Simulation summary

HSE06 predicts that ordered Ba0.5Sr0.5Ga2 (space group F-43m, No. 216) has an average volume per atom of 24 Å^3/atom.